Calculated properties

r2SCAN molecular dynamics run on InGaZnO4, recoiling O atom, layered, Ga/Zn-ordered structure, axes b < a < c, bonded to 1 Ga and 3 In, 182-atom cell at 0 K, kicked about 3° off [010], 43° from pointing at a bonded neighbour, on a line that passes 0.2 Å from the O atom 3.3 Å ahead, one trajectory after a recoil of 15.7 eV (remark: may be off, as a trajectory didn't conserve energy well) finished: distance of the primary knock-on atom (PKA) from its initial position at 27.36 fs = 2.64 Å, distance of the primary knock-on atom (PKA) from its initial position at 42.33 fs = 3.39 Å, distance of the primary knock-on atom (PKA) from its initial position at 62.83 fs = 4.09 Å, distance of the primary knock-on atom (PKA) from its initial position at 93.12 fs = 4.16 Å, distance of the primary knock-on atom (PKA) from its initial position at 141.31 fs = 3.81 Å, distance of the primary knock-on atom (PKA) from its initial position at 210.94 fs = 3.58 Å
r2SCAN molecular dynamics run on disilicon dinitride oxide, recoiling N atom, sinoite, lattice axes ordered c < b < a, site with 3 bonds to Si, 200-atom cell, 0 K, primary knock-on directed roughly 3° off [-100], 76° from the nearest bond direction, line passing 0.2 Å from the N atom 3.9 Å ahead, single MD trajectory, recoil energy 18.8 eV finished: distance of the primary knock-on atom (PKA) from its initial position at 27.24 fs = 2.64 Å, distance of the primary knock-on atom (PKA) from its initial position at 39.48 fs = 2.95 Å, distance of the primary knock-on atom (PKA) from its initial position at 59.79 fs = 2.83 Å, distance of the primary knock-on atom (PKA) from its initial position at 86.94 fs = 2.36 Å, distance of the primary knock-on atom (PKA) from its initial position at 131.38 fs = 2.75 Å, distance of the primary knock-on atom (PKA) from its initial position at 194.34 fs = 2.62 Å